First-principles data

Compound; Symmetry; Theory; Remark; Mixing enthalpy with respect to R3m SrPbSSe and R3m SrPbSTe [meV/atom]
Pb₂Sr₂S₂TeSe; Pm, #6; WC; doubtful: it includes the strain energy of another functional's geometry; 12.22